[HSE06 on r2SCAN geometries] diamond-cubic Si (Fd-3m) with 3.12% of its atoms replaced by Mn (1.5×10²¹ cm⁻³), regularly spaced neutral dopants, constrained to the pristine r2SCAN cell, no SO coupling (remark: not checked against measurements; its carriers are neither clearly free nor bound; the valence band edge is ill-defined): calculated average energy above E_v of the dopant-induced gap band in the majority-spin channel = 0.48 eV, calculated onset of the in-gap majority-spin impurity band (VBM set to zero) = 0.01 eV, calculated energy above E_v of the top of the majority-spin impurity band in the band gap = 1.07 eV, fractional occupation of the majority-spin impurity band in the band gap = 33 %, proportion of the impurity-induced majority-spin gap states residing on manganese = 23 %, total projected weight on Mn's neighbors of the in-gap impurity states in the majority spin channel = 33 %
[LAK on r2SCAN geometries] V-doped ZnO (P63mc, 1.39% of Zn sites substituted, 5.9×10²⁰ cm⁻³), regularly spaced neutral dopants, constrained to the pristine r2SCAN cell, no SO coupling (remark: not checked against measurements): calculated average energy above E_v of the dopant-induced gap band in the majority-spin channel = 1.20 eV, calculated onset of the in-gap majority-spin impurity band (VBM set to zero) = 1.19 eV, calculated energy above E_v of the top of the majority-spin impurity band in the band gap = 1.20 eV, fractional occupation of the majority-spin impurity band in the band gap = 100 %, proportion of the impurity-induced majority-spin gap states residing on vanadium = 80 %, total projected weight on V's neighbors of the in-gap impurity states in the majority spin channel = 13 %
[TASK on r2SCAN+rVV10 geometries] F-doped 2H-MoSe2 (P63/mmc) with 1% of Se sites substituted (3.2×10²⁰ cm⁻³), bulk layered host, neutral dopants in periodic supercell geometry, lattice held at undoped r2SCAN+rVV10 values, site sym. m, w/o SOC (remark: not checked against measurements; another form is close in energy, and other methods may prefer it): calculated average energy above E_v of the dopant-induced gap band in the majority-spin channel = 0.40 eV, calculated onset of the in-gap majority-spin impurity band (VBM set to zero) = 0.39 eV, calculated energy above E_v of the top of the majority-spin impurity band in the band gap = 0.40 eV, fractional occupation of the majority-spin impurity band in the band gap = 100 %, proportion of the impurity-induced majority-spin gap states residing on fluorine = 5 %, total projected weight on F's neighbors of the in-gap impurity states in the majority spin channel = 63 %
[TASK on r2SCAN geometries] W-substituted R3m InGaZnO4 (Ga-site fraction 4%, dopant density 4.9×10²⁰ cm⁻³), Ga and Zn in separate layers, periodic neutral dopants, undoped r2SCAN lattice, site symmetry 3m, no SOC (remark: not checked against measurements; another form is close in energy, and other methods may prefer it): calculated average energy above E_v of the dopant-induced gap band in the majority-spin channel = 2.30 eV, calculated onset of the in-gap majority-spin impurity band (VBM set to zero) = 2.30 eV, calculated energy above E_v of the top of the majority-spin impurity band in the band gap = 2.31 eV, fractional occupation of the majority-spin impurity band in the band gap = 100 %, proportion of the impurity-induced majority-spin gap states residing on tungsten = 71 %, total projected weight on W's neighbors of the in-gap impurity states in the majority spin channel = 20 %